Calculated properties

In6GaP3As4 in R3m by DFT-PBEsol => shear modulus (Hill average) 29.96 GPa, Young's modulus (Hill average) 77.31 GPa, elastic constant C11 106.8 GPa, elastic constant C12 41.50 GPa, elastic constant C13 34.82 GPa
ordered Sr0.5Ca0.5Si2 in No. 119, (100) surface plane, 4.3 Å slab by DFT-PBEsol => computed band gap 0.00 eV
Zr2TiGa2 in No. 127, (100) surface plane, 10.5 Å slab by DFT-PBEsol => computed band gap 0.00 eV
RuRhAl4 in No. 65 by SevenNet-l3i5 (machine-learned potential) => volume 14.2 Å³ per atom
Sc3RhCo2 in P4/mmm, (101) surface, 8.9 Å film by DFT-PBEsol => mean distance to the nearest neighbour 2.569 Å, distance between the film's outermost nuclei 7.688 Å, shortest distance between two atoms 2.438 Å
Cu3Si in P63/mmc, (0001) surface, 6.1 Å film by BEEF-vdW (remark: doubtful) => density of states within about 0.2 eV of the Fermi level 0.350 states/eV per atom
BaSr2AlO in No. 123 by DFT-HSE06 => volume 29.3 Å³ per atom
tetragonal BaO2 in I4/mmm, Sc substituting for Ba, 5% Sc by DFT-PBEsol => net spin moment of the cell 1 μB, largest spin moment on one atom 0.584 μB
strontium stannate in No. 74, germanium atom occupying a tin lattice site (Ge_Sn), 1 of 6 replaced by SG4 => substitution energy 0.22 eV
AgCd2AlTe4 in No. 121, antimony atom occupying a tellurium lattice site (Sb_Te), 1 of 16 replaced by DFT (LDA) => computed widest gap near the Fermi level 0.646 eV, computed gap between filled and empty levels 0.000 eV
FeSeS in P21/c by r2SCAN+rVV10 => formation energy -0.48 eV per atom
Sb4As2SeS2 in No. 12 by DFT-PBEsol => formation energy -0.09 eV per atom
LaRuFeSi2 in No. 119 by MACE-MPA-0 (machine-learned potential) => elastic constant C44 74.09 GPa, Poisson's ratio (Hill average) 0.257, longitudinal speed of sound in a polycrystal 5.591 km/s, transverse speed of sound in a polycrystal 3.199 km/s, elastic Debye temperature 410.1 K
La2Au3GaAl4 in P-4m2 by DFT-HSE06 => formation energy -0.80 eV per atom
Fe6AlGa2B6 in No. 12 by MACE-MPA-0 (machine-learned potential) => volume 8.9 Å³ per atom
TaWB2 in No. 6 by AM05 (remark: doubtful: it includes the strain energy of another functional's geometry) => energy of mixing from WB and TaB in the Cmcm structure -18.65 meV/atom
BeGeN2 in No. 33 by DFT-PBEsol => formation energy -0.74 eV per atom
Sr3HfAl2O9 in No. 164, neutral vacant strontium site (Va_Sr) (site 2 of 2), 45 atoms per supercell by BEEF-vdW => density of states within about 0.4 eV of the Fermi level 0.695 states/eV per atom
InGaZnO4 in R3m, Au substituting for In, 1 in 4 by DFT-PBEsol => net spin moment of the cell 2 μB, largest spin moment on one atom 0.852 μB
ZrPtGa2 in No. 62, neutral vacant gallium site (Va_Ga) (next to 3 Ga, 2 Pt and 4 Zr), 32 atoms per supercell by DFT-HSE06 => density of states within about 0.4 eV of the Fermi level 0.270 states/eV per atom
Co2Ni in No. 139, (100) surface plane, 6.1 Å slab by PBEsol+DMFT => largest lasting moment of a d shell in the paramagnet 1.457 μB, largest instantaneous moment of a d shell 1.823 μB, mass enhancement of the quasiparticles 3.299
Zr5In3 in No. 69 by DFT-r2SCAN => lattice constant a 6.554 Å, lattice constant b 8.303 Å, lattice constant c 13.13 Å, density 7.444 g/cm³, mean distance to the nearest neighbour 3.086 Å, shortest distance between two atoms 3.079 Å
TlFeBr3 in No. 62, (010) surface plane, 7.6 Å slab by TM => largest spin moment on one atom 3.387 μB
Sc4IrPt2Zn in R-3m, neutral Sc vacancy (8-fold site), 32-atom cell by DFT-r2SCAN => density of states within about 0.4 eV of the Fermi level 0.454 states/eV per atom